CF2(ads) → CF(ads) + F(ads) on the Ir(111) surface by optB88-vdW//rev-vdW-DF2 (remark: the same calculation in rev-vdW-DF2 missed its lab check) → activation barrier from the adsorbed reactant 0.33 eV
AlClF* → AlCl* + F* on Al/Ni-terminated NiAl(110) by RPBE//rev-vdW-DF2 → activation barrier from the adsorbed reactant 0.72 eV
RhF6* dissociation to RhF5* + F* on Si-terminated RhSi(011), a MnP-type structure indexed with b < a < c by RPBE//rev-vdW-DF2 (remark: it probably has a faster way to split) → activation barrier from the adsorbed reactant 0.24 eV, energy of the transition state relative to the gas-phase reactant -5.20 eV
the reaction CHCO* → CH* + CO* on W(110) by r2SCAN+rVV10//rev-vdW-DF2 (remark: the same calculation in rev-vdW-DF2 missed its lab check) → activation barrier from the adsorbed reactant 0.83 eV
the reaction PhEt* → cyclo[C(CHCH3)CHCHCHCHCH]* + H* on Ru(10-11), PhEt: ethylbenzene by optB88-vdW//rev-vdW-DF2 (remark: the same calculation in rev-vdW-DF2 missed its lab check) → activation barrier from the adsorbed reactant 0.17 eV, energy of the transition state relative to the gas-phase reactant -2.38 eV
CH3CCCCH3(ads) → CH3CCCCH2(ads) + H(ads) on the Mo(110) surface by RPBE//rev-vdW-DF2 → activation barrier from the adsorbed reactant 0.68 eV
reaction EtCpH* → (EtCp)* + H* on Si-terminated IrSi(011) (axes b < a < c), EtCpH: 1-ethylcyclopentadiene by RPBE//rev-vdW-DF2 → activation barrier from the adsorbed reactant 0.77 eV, energy of the transition state relative to the gas-phase reactant 0.26 eV
SiF3I* → SiF2I* + F* on the Si-terminated C54-TiSi2(111) surface by rev-vdW-DF2 (remark: this method missed its lab check; a lower path, on which other bonds change too, may exist; only an estimate, as no saddle converged) → activation barrier from the adsorbed reactant 0.78 eV, energy of the transition state relative to the gas-phase reactant 0.46 eV